DFT results

1. Si dangling bond (backed by three O) with added SH near the interface of SiO2 on Si0.75Ge0.25(110) strained to Si, 4.3 angstroms inside the SiO2 (amorphous) from interface 2: DFT-r2SCAN (remark: one site in one model; this method missed its lab check) S-H bond distance, charge state 0 1.345 angstrom, ωe of the S-H stretch, charge state 0 2665 cm⁻¹, anharmonically corrected S-H stretching frequency, q = 0 2572 cm⁻¹, harmonic S–deuterium stretch wavenumber, q = 0 1913 cm⁻¹, ν_anh(S-D), charge 0 1865 cm⁻¹
2. pristine Mo(110), ordered monolayer of the sulfonic acid C6H6O3S (R-SO3H → RSO3* + ½ H2, R = phenyl), 4.77 molecules per square nanometre, with 2 in the computational cell: rev-vdW-DF2 (remark: this kind of calculation missed its lab check; such changes were mostly too negative) coating-induced work function change -2.87 eV
3. free-standing ZrO2 slab (parent phase: polar orthorhombic Pca21, orientation: (001), cation layers: 6), P along [001], 1×2 supercell, 2 each of OH⁻ on the (+) polar surface and H⁺ on the (−) polar surface, Zr-site doping with 2 La plus 1 O vacancy per 53 Å² supercell, La in cation layer 1 counted from the (−) surface: r2SCAN+rVV10 (remark: not checked against measurements) mean change on doping in the bond vectors of cation layer 1, counted from the polarization's positive face 0.01 angstrom, mean change on doping in the bond vectors of cation layer 2, counted from the polarization's positive face 0.02 angstrom, mean change on doping in the bond vectors of cation layer 3, counted from the polarization's positive face 0.04 angstrom, mean change on doping in the bond vectors of cation layer 4, counted from the polarization's positive face 0.18 angstrom, mean change on doping in the bond vectors of cation layer 5, counted from the polarization's positive face 0.45 angstrom, mean change on doping in the bond vectors of cation layer 6, counted from the polarization's positive face 0.96 angstrom
4. (101) face of alpha-cristobalite SiO2 carrying 4.9 hydroxyls per square nanometre as single silanols, N atom (in C4H11GaN2; bonded to 2 C and Ga; accepting an H bond from O; one of 2 alike) of the adsorbed product of the step O-Ga(NMe2)2* + H → O-Ga(NMe2)(NMeCH2)* + H2 (earlier: Ga(NMe2)3 monomer binds at O-H and loses NMe2 as HNMe2), 0.61 nm⁻² coverage: r2SCAN on r2SCAN+rVV10 geometries (remark: the product may have lower forms) net Bader charge of the nitrogen atom in the ground state -1.24 e, Bader charge on core-ionised N, counting the hole's positive charge -1.18 e, number of electrons gained by the adsorbate on core-hole formation from Bader analysis, which overestimates the charge transfer 0.19, range of initial-state N 1s core-level shifts among like atoms (max − min) 0.26 eV
5. NbSi2 in P6222, migration of the Pt interstitial: RPBE on r2SCAN geometries (remark: not checked against measurements) migration energy along [100] 1.52 eV, activation energy for migration in three dimensions 1.87 eV, formation energy of the highest transition state for Pt migration, referenced to bulk Pt 3.71 eV
6. monoclinic HfO2 in P21/c, Lu on Hf's site next to S on O's site, charge -1, on the O site with 3 Hf at 2.04 to 2.14 Å, atom: Hf with 6 O at 2.05 to 2.28 Å and 1 S at 2.37 Å, 2.4 Å from the defect: PBEsol ΔSCF on r2SCAN geometries (remark: such values missed their lab check, which had only other elements; the frozen core may make Hf's shifts 10 to 20% too large) Hf 4f core-level binding energy shift from the defect-free crystal -0.46 eV
7. gas-phase ligand exchange Cu(hfac)(vtms) + BH3 → CuH(vtms) + BH2OC(CF3)(CHC(CF3)(O)), hfac: hexafluoroacetylacetonate, vtms: vinyltrimethylsilane, SiC5H12: r2SCAN-D4//ωB97X-D3(BJ) (remark: not checked against measurements) ΔHTS (298 K, singlet, step 2 of 2, vs. separated reactants) -48.3 kJ/mol
8. reaction Al(CH3)3* → Al(CH3)2* + CH3* on Al/Co-terminated CoAl(110) precovered with 6.6 CO per nm², 0.91 nm² surface supercell: optB88-vdW//rev-vdW-DF2 (remark: this method puts whole depositions too far uphill; an adsorbed state may be short-lived) reaction energy at infinite separation of the adsorbed species -0.92 eV
9. polar o-ZrO2 with 12.5% of the cations replaced by Ce, (111) film with εxx = εyy = 0% in the film plane, one Zr28Ce4O64 SQS supercell, homogeneous reversal via space group Pbcm, O atoms traversing the cation planes: r2SCAN+rVV10 V‡ per cation site 34.26 Å^3, theoretical band-gap energy (at the transition state) 2.26 eV
10. amorphous multicomponent oxide with In, Ga and Zn cations in a mole ratio of 1:4:1, Zn atom (bonded to 4 O; 3.93 Å from the defect) at an O vacancy (charge 0; the missing O was bonded to 2 Ga and 1 Zn; nearest metals Ga at 1.5 Å, Ga at 1.6 Å, Zn at 2.2 Å, Zn at 3.6 Å and Zn at 3.6 Å): DFT-r2SCAN (remark: such values missed their lab check; a learned potential made the glass; the sign means little, as η is near 1) QCC C_Q for Zn-67 -15.1 MHz, EFG tensor asymmetry 0.97
11. As-doped InGaZnO4 (R3m, 11.1% of Zn sites substituted, 1.4×10²¹ cm⁻³), crystal with Ga and Zn in separate layers, ordered array of neutral dopants, lattice fixed at undoped r2SCAN, site symmetry 1, no SOC: HSE06 on r2SCAN geometries (remark: not checked against measurements; another form is close in energy, and other methods may prefer it) EF − E_CBM 1.162 eV
12. (V, N) co-doped rutile TiO2 with 1 V replacing Ti and 1 N replacing O in 16 formula units, most stable configuration found, cell and ions fully relaxed, Cm symmetry, ideal rutile axes (a ≤ b): DFT (LDA) (remark: the same calculation in PBEsol on the r2SCAN+rVV10 structure missed its lab check) optical relative permittivity parallel to a 7.60, relative permittivity at optical frequencies for E ∥ b 7.60, optical permittivity ε∞ along c 8.95